Relaxed structures from a DFT study of In on B's site at the B core of the 90° Shockley partial in BAs (F-43m)

They can include metastable forms and reference structures, such as a clean host or a free molecule. Learned potentials proposed many of the starting structures, and made any amorphous part.

The defect in the dipole's cell (As288B287In, charge +2), relaxed in r2SCAN:
576
Lattice="16.5858 -16.6472 0.0114 18.557 16.6472 -0.0169 0 0 13.5337" pbc="T T T"
As 17.317 -14.203 0.022
B 19.233 -13.491 0.026
As 13.284 -11.442 0.016
As 19.147 -11.421 0.017
B 15.235 -10.737 0.017
B 21.068 -10.705 0.015
As 9.28 -8.679 0.016
As 15.202 -8.655 0.013
As 21.039 -8.65 0.011
B 17.16 -7.966 0.013
As 17.18 -5.889 0.011
As 22.986 -5.917 0.006
B 24.932 -5.263 0.022
B 7.245 -5.192 0.011
B 13.264 -5.174 0.006
B 19.144 -5.203 0.009
As 24.964 -3.211 0.031
As 7.168 -3.107 0.016
As 13.346 -3.086 0.006
As 19.228 -3.129 0.008
B 21.199 -2.45 0.001
B 3.2 -2.432 0.026
B 15.36 -2.411 0.006
As 8.637 -0.391 0.038
As 15.578 -0.337 0.016
B 0.96 0.359 0.03
B 17.565 0.355 0
As 17.803 2.426 0.009
As 29.993 2.377 0.015
As 6.504 2.492 0.019
As 12.089 2.568 0.044
B 25.825 3.014 0.035
B 19.791 3.119 0.006
B 31.934 3.128 0.009
B 14.023 3.185 0.019
As 25.849 5.133 0.016
As 14.091 5.238 0.015
As 19.894 5.193 0.007
B 27.838 5.845 0.004
B 16.032 5.908 0.009
B 21.875 5.873 0.009
B 10.26 5.955 -0.002
As 10.254 7.987 0.002
As 16.057 7.968 0.008
As 21.903 7.958 0.007
B 12.196 8.642 0.019
B 23.871 8.647 0.011
B 17.997 8.661 0.004
As 12.182 10.68 0.035
As 17.973 10.732 0.002
As 23.848 10.741 0.005
B 14.104 11.375 -0.003
B 19.909 11.431 0.001
As 19.824 13.507 0.001
B 15.936 14.18 -0.008
B 26.904 -2.584 0.11
As 2.955 -0.342 0.074
B 6.694 0.386 0.125
B 11.597 0.585 0.312
As 27.211 -0.589 0.412
B 9.974 0.586 1.126
As 29.484 -0.556 1.543
As 10.322 -3.05 1.628
As 9.336 2.56 1.575
As 14.401 -14.213 1.709
B 16.328 -13.498 1.713
As 16.232 -11.426 1.707
As 22.036 -11.391 1.699
B 12.254 -10.783 1.706
B 18.169 -10.728 1.707
As 12.237 -8.672 1.699
As 18.135 -8.658 1.703
As 23.927 -8.636 1.692
B 8.289 -7.97 1.71
B 14.211 -7.969 1.705
B 20.078 -7.963 1.703
B 25.874 -7.999 1.703
As 25.872 -5.972 1.709
As 14.232 -5.875 1.704
As 20.095 -5.899 1.701
As 8.289 -5.848 1.7
B 10.287 -5.152 1.666
B 16.215 -5.194 1.703
B 22.045 -5.221 1.699
As 22.114 -3.154 1.698
As 4.222 -3.111 1.721
As 16.301 -3.114 1.704
B 29.697 -2.582 1.697
B 24.065 -2.494 1.715
B 6.172 -2.372 1.736
B 12.395 -2.357 1.684
B 18.29 -2.426 1.698
As 18.492 -0.353 1.686
As 24.24 -0.41 1.682
B 20.492 0.342 1.664
B 33.217 0.349 1.683
B 14.709 0.369 1.722
As 14.919 2.446 1.708
As 20.752 2.411 1.689
As 3.629 2.46 1.709
B 28.869 2.983 1.703
B 16.879 3.129 1.704
B 22.785 3.074 1.692
B 5.514 3.199 1.692
B 11.194 3.316 1.702
As 28.827 5.12 1.694
As 16.974 5.201 1.7
As 22.861 5.166 1.696
As 11.213 5.319 1.705
B 24.86 5.831 1.717
B 13.151 5.941 1.704
B 18.934 5.892 1.698
B 7.356 5.986 1.667
As 13.162 7.977 1.71
As 18.966 7.967 1.697
As 24.876 7.951 1.703
B 15.093 8.659 1.7
B 20.923 8.66 1.696
As 15.071 10.713 1.699
As 20.902 10.742 1.695
B 16.991 11.419 1.693
B 22.854 11.45 1.697
As 16.91 13.486 1.687
B 18.819 14.2 1.69
As 18.599 16.291 1.698
B 27.803 -5.319 1.757
As 27.796 -3.292 1.8
As 12.743 -0.28 1.766
B 3.911 0.38 1.778
As 26.739 2.313 1.775
As 5.951 -0.272 1.888
B 26.194 0.283 1.94
As 9.899 -0.233 3.1
B 9.416 -2.3 3.303
As 32.263 -0.383 3.341
B 23.307 0.304 3.344
B 30.225 0.31 3.314
B 8.346 3.288 3.274
As 8.33 5.31 3.331
As 17.322 -14.201 3.404
B 19.233 -13.485 3.406
As 13.279 -11.449 3.396
As 19.144 -11.421 3.4
B 15.232 -10.742 3.396
B 21.065 -10.718 3.395
As 9.28 -8.687 3.399
As 15.202 -8.66 3.394
As 21.034 -8.662 3.394
B 11.253 -7.965 3.39
B 17.16 -7.968 3.394
B 22.965 -7.977 3.388
As 11.265 -5.852 3.376
As 17.182 -5.893 3.392
As 22.97 -5.939 3.393
B 24.912 -5.318 3.395
B 13.258 -5.165 3.397
B 19.143 -5.203 3.391
B 7.306 -5.112 3.397
As 24.927 -3.299 3.4
As 30.634 -3.209 3.408
As 13.324 -3.068 3.405
As 19.228 -3.131 3.388
As 7.292 -2.971 3.392
B 3.179 -2.433 3.401
B 15.354 -2.407 3.402
B 21.19 -2.447 3.386
As 21.357 -0.371 3.369
As 2.935 -0.341 3.42
As 15.582 -0.334 3.43
B 0.968 0.359 3.394
B 17.585 0.354 3.403
As 17.815 2.427 3.391
As 23.719 2.363 3.413
As 29.961 2.384 3.376
As 12.05 2.491 3.383
As 6.464 2.563 3.395
B 13.996 3.15 3.396
B 19.803 3.117 3.385
B 31.92 3.118 3.376
As 25.844 5.126 3.434
As 14.075 5.214 3.393
As 19.901 5.196 3.387
B 27.838 5.835 3.395
B 16.022 5.894 3.391
B 21.884 5.878 3.387
B 10.252 5.976 3.385
As 10.252 7.999 3.394
As 16.05 7.957 3.389
As 21.915 7.97 3.385
B 12.195 8.64 3.405
B 17.991 8.655 3.388
B 23.89 8.671 3.39
As 12.187 10.672 3.424
As 17.967 10.726 3.385
As 23.882 10.783 3.384
B 14.099 11.384 3.397
B 19.902 11.426 3.384
As 19.813 13.5 3.38
B 15.93 14.181 3.376
B 26.824 -2.595 3.508
B 11.837 0.406 3.458
B 25.815 3.006 3.477
B 6.906 0.565 3.673
As 26.512 -0.593 3.813
B 8.554 0.552 4.388
As 24.226 -0.566 4.929
As 9.193 2.521 4.942
As 10.304 -3.015 5.044
B 33.199 0.347 5.043
B 7.367 5.954 5.043
As 14.384 -14.216 5.088
B 16.317 -13.502 5.092
As 16.225 -11.43 5.091
As 22.032 -11.385 5.093
B 12.28 -10.755 5.089
B 18.162 -10.732 5.09
As 12.255 -8.662 5.08
As 18.129 -8.662 5.088
As 23.934 -8.65 5.075
B 8.288 -7.971 5.089
B 14.222 -7.963 5.085
B 20.07 -7.97 5.084
B 25.872 -7.987 5.094
As 25.871 -5.956 5.101
As 14.244 -5.876 5.082
As 20.085 -5.91 5.084
As 8.29 -5.848 5.083
B 27.806 -5.306 5.126
B 16.224 -5.195 5.085
B 22.029 -5.242 5.082
B 10.279 -5.136 5.067
As 22.082 -3.193 5.08
As 4.21 -3.123 5.081
As 16.317 -3.118 5.083
B 24.021 -2.579 5.076
B 29.656 -2.507 5.088
B 6.146 -2.368 5.076
B 18.303 -2.426 5.082
B 12.36 -2.349 5.118
As 18.511 -0.351 5.087
As 29.473 -0.413 5.055
B 20.486 0.347 5.07
B 3.823 0.377 5.112
B 14.629 0.374 5.135
As 14.912 2.445 5.088
As 20.742 2.418 5.082
As 3.625 2.465 5.086
B 16.88 3.126 5.081
B 22.756 3.097 5.083
B 28.951 3.085 5.096
B 5.512 3.218 5.088
B 11.137 3.184 5.061
As 11.18 5.243 5.067
As 16.974 5.2 5.081
As 22.852 5.18 5.084
As 28.877 5.173 5.083
B 13.127 5.904 5.084
B 18.935 5.889 5.079
B 24.848 5.855 5.1
As 13.148 7.953 5.09
As 18.966 7.964 5.078
As 24.872 7.962 5.085
B 15.086 8.639 5.08
B 20.923 8.655 5.078
As 15.07 10.693 5.079
As 20.9 10.737 5.073
B 16.987 11.415 5.075
B 22.85 11.441 5.073
As 16.911 13.487 5.069
B 18.82 14.199 5.069
As 18.596 16.291 5.053
As 27.794 -3.275 5.162
As 5.78 -0.282 5.153
As 12.577 -0.261 5.218
As 26.985 2.347 5.165
B 27.526 0.306 5.328
As 8.654 -0.28 6.358
As 11.28 -5.868 6.745
B 9.131 -2.348 6.654
As 21.436 -0.379 6.729
As 32.344 -0.377 6.748
B 23.487 0.305 6.701
B 30.405 0.305 6.717
As 23.757 2.372 6.746
B 8.347 3.247 6.673
As 8.324 5.282 6.73
As 17.315 -14.202 6.785
B 19.229 -13.489 6.784
As 13.284 -11.443 6.784
As 19.144 -11.419 6.781
B 15.235 -10.737 6.785
B 21.061 -10.698 6.775
As 9.282 -8.681 6.782
As 15.203 -8.655 6.781
As 21.036 -8.647 6.776
B 11.258 -7.975 6.767
B 17.16 -7.965 6.781
B 22.975 -7.966 6.767
As 17.181 -5.889 6.78
As 22.986 -5.917 6.775
B 24.931 -5.262 6.79
B 7.251 -5.179 6.771
B 13.271 -5.181 6.773
B 19.144 -5.203 6.778
As 24.963 -3.21 6.799
As 30.636 -3.226 6.763
As 7.177 -3.089 6.758
As 13.363 -3.094 6.769
As 19.229 -3.129 6.777
B 3.192 -2.433 6.781
B 15.375 -2.413 6.774
B 21.2 -2.449 6.77
As 2.928 -0.344 6.798
As 15.616 -0.339 6.779
B 0.947 0.356 6.782
B 6.725 0.408 6.819
B 17.588 0.355 6.768
As 17.812 2.427 6.774
As 29.993 2.376 6.783
As 6.484 2.495 6.767
As 12.1 2.57 6.775
B 25.825 3.014 6.802
B 19.796 3.12 6.772
B 31.933 3.128 6.777
B 14.03 3.191 6.77
As 25.849 5.133 6.783
As 14.09 5.236 6.775
As 19.897 5.195 6.773
B 27.839 5.843 6.771
B 10.251 5.944 6.757
B 16.032 5.909 6.773
B 21.877 5.875 6.775
As 10.251 7.978 6.765
As 16.056 7.966 6.773
As 21.905 7.96 6.772
B 12.19 8.636 6.784
B 17.995 8.66 6.77
B 23.874 8.65 6.775
As 12.18 10.676 6.8
As 17.97 10.729 6.767
As 23.852 10.746 6.767
B 14.101 11.372 6.764
B 19.906 11.429 6.766
As 19.819 13.504 6.763
B 15.934 14.178 6.759
B 26.904 -2.584 6.877
B 11.7 0.577 6.97
As 27.21 -0.589 7.18
B 10.046 0.54 7.566
As 10.317 -3.046 8.335
As 29.483 -0.558 8.311
As 9.35 2.519 8.295
B 10.283 -5.165 8.411
B 12.415 -2.35 8.439
B 20.494 0.343 8.436
B 33.218 0.347 8.45
B 5.506 3.211 8.437
B 11.2 3.293 8.445
B 7.361 5.961 8.417
As 14.401 -14.214 8.477
B 16.328 -13.499 8.478
As 16.232 -11.427 8.475
As 22.029 -11.388 8.455
B 12.255 -10.784 8.474
B 18.168 -10.73 8.474
As 12.237 -8.673 8.468
As 18.135 -8.659 8.471
As 23.931 -8.65 8.453
B 8.288 -7.971 8.475
B 14.212 -7.969 8.474
B 20.077 -7.964 8.471
B 25.873 -8.006 8.466
As 25.871 -5.976 8.475
As 14.233 -5.875 8.474
As 20.095 -5.899 8.47
As 8.285 -5.846 8.458
B 27.802 -5.323 8.523
B 16.216 -5.194 8.473
B 22.044 -5.221 8.467
As 22.113 -3.153 8.467
As 4.214 -3.122 8.476
As 16.303 -3.113 8.476
B 29.697 -2.584 8.464
B 24.064 -2.494 8.483
B 6.163 -2.385 8.473
B 18.292 -2.426 8.469
As 18.496 -0.352 8.459
As 24.239 -0.409 8.45
As 5.881 -0.306 8.524
As 12.804 -0.264 8.483
B 3.869 0.371 8.483
B 14.752 0.384 8.478
As 26.739 2.314 8.543
As 20.752 2.412 8.458
As 3.622 2.456 8.464
As 14.93 2.456 8.464
B 28.869 2.982 8.471
B 16.886 3.135 8.467
B 22.786 3.075 8.46
As 28.827 5.12 8.462
As 16.978 5.204 8.464
As 22.861 5.166 8.463
As 11.208 5.306 8.46
B 24.86 5.831 8.483
B 13.149 5.932 8.466
B 18.936 5.894 8.464
As 13.158 7.971 8.474
As 18.967 7.967 8.462
As 24.875 7.951 8.468
B 15.091 8.655 8.465
B 20.923 8.659 8.462
As 15.069 10.71 8.464
As 20.9 10.739 8.459
B 16.99 11.417 8.459
B 22.851 11.444 8.458
As 16.91 13.485 8.453
B 18.82 14.198 8.455
As 18.601 16.289 8.459
As 27.796 -3.294 8.567
B 26.193 0.283 8.708
As 10.056 -0.345 9.441
B 9.396 -2.355 10.039
B 8.375 3.238 10.046
B 22.968 -7.985 10.149
As 11.258 -5.839 10.139
As 7.274 -2.972 10.142
As 21.357 -0.371 10.139
As 32.268 -0.384 10.109
B 23.307 0.304 10.113
B 30.228 0.31 10.083
As 29.962 2.384 10.143
As 6.429 2.546 10.141
As 12.06 2.51 10.137
B 31.921 3.118 10.144
As 8.322 5.288 10.088
B 10.255 5.956 10.147
As 23.878 10.781 10.147
B 19.903 11.425 10.15
As 19.816 13.498 10.146
B 15.932 14.18 10.143
As 17.322 -14.204 10.17
B 19.235 -13.491 10.171
As 13.279 -11.449 10.164
As 19.146 -11.425 10.166
B 15.233 -10.743 10.164
B 21.069 -10.724 10.162
As 9.278 -8.683 10.165
As 15.202 -8.661 10.163
As 21.036 -8.666 10.161
B 11.25 -7.958 10.156
B 17.16 -7.969 10.162
As 17.182 -5.893 10.161
As 22.971 -5.944 10.157
B 24.913 -5.32 10.161
B 13.253 -5.158 10.163
B 19.143 -5.204 10.16
B 7.301 -5.117 10.157
As 24.927 -3.301 10.166
As 30.635 -3.21 10.175
As 13.315 -3.06 10.172
As 19.227 -3.132 10.158
B 3.185 -2.439 10.165
B 15.348 -2.402 10.17
B 21.189 -2.447 10.155
As 2.945 -0.348 10.174
As 15.57 -0.328 10.205
B 0.973 0.357 10.156
B 11.841 0.418 10.163
B 17.579 0.357 10.176
B 6.518 0.523 10.247
As 17.811 2.429 10.16
As 23.719 2.363 10.181
B 25.814 3.007 10.244
B 19.8 3.117 10.153
B 14.005 3.155 10.155
As 25.843 5.127 10.2
As 14.08 5.222 10.157
As 19.9 5.196 10.154
B 27.838 5.837 10.162
B 16.027 5.897 10.155
B 21.883 5.877 10.154
As 10.247 7.99 10.156
As 16.052 7.96 10.155
As 21.913 7.97 10.152
B 12.195 8.634 10.17
B 17.993 8.656 10.154
B 23.889 8.669 10.156
As 12.185 10.669 10.189
As 17.968 10.726 10.151
B 14.099 11.381 10.163
B 26.824 -2.597 10.275
As 26.513 -0.594 10.58
In 8.553 0.375 11.207
As 24.227 -0.567 11.696
As 12.252 -8.656 11.847
As 23.934 -8.653 11.837
As 14.238 -5.872 11.849
B 22.03 -5.244 11.847
B 10.268 -5.127 11.834
As 22.082 -3.194 11.846
As 10.288 -2.996 11.829
B 24.022 -2.581 11.842
B 18.297 -2.424 11.85
As 29.474 -0.413 11.822
B 20.481 0.348 11.839
B 33.209 0.347 11.812
As 9.302 2.724 11.795
B 11.221 3.255 11.843
As 16.971 5.2 11.849
As 28.877 5.174 11.85
As 11.221 5.292 11.839
B 7.372 5.948 11.811
B 18.934 5.888 11.846
As 18.965 7.964 11.845
B 15.096 8.65 11.848
B 20.923 8.653 11.845
As 15.075 10.7 11.846
As 20.898 10.735 11.841
B 16.992 11.42 11.842
B 22.851 11.435 11.842
As 16.916 13.49 11.837
B 18.828 14.201 11.838
As 18.614 16.291 11.826
As 14.386 -14.217 11.855
B 16.32 -13.505 11.86
As 16.227 -11.432 11.858
As 22.036 -11.394 11.864
B 12.279 -10.751 11.855
B 18.165 -10.736 11.858
As 18.131 -8.664 11.855
B 8.286 -7.97 11.856
B 14.22 -7.96 11.852
B 20.072 -7.973 11.851
B 25.873 -7.992 11.859
As 25.872 -5.958 11.866
As 20.086 -5.913 11.851
As 8.283 -5.845 11.85
B 27.807 -5.308 11.893
B 16.22 -5.192 11.851
As 27.795 -3.276 11.928
As 4.206 -3.13 11.854
As 16.309 -3.115 11.852
B 29.657 -2.508 11.854
B 6.152 -2.386 11.85
B 12.338 -2.341 11.884
As 18.503 -0.35 11.858
As 5.742 -0.311 11.948
B 3.794 0.38 11.894
B 14.58 0.382 11.904
As 26.985 2.347 11.932
As 14.898 2.447 11.861
As 20.739 2.418 11.85
As 3.622 2.462 11.858
B 16.871 3.125 11.85
B 22.754 3.097 11.851
B 28.951 3.086 11.862
B 5.523 3.202 11.868
As 22.85 5.18 11.851
B 13.155 5.933 11.852
B 24.847 5.855 11.867
As 13.162 7.971 11.859
As 24.87 7.963 11.853
As 12.483 -0.252 11.997
B 27.527 0.305 12.094
B 11.254 -7.966 13.534
B 22.976 -7.966 13.533
As 11.272 -5.857 13.52
As 30.638 -3.224 13.53
B 9.14 -2.412 13.519
As 21.436 -0.38 13.495
As 32.347 -0.376 13.514
B 23.487 0.304 13.467
B 30.407 0.305 13.482
As 23.757 2.372 13.512
B 8.358 3.301 13.49
As 8.318 5.321 13.519
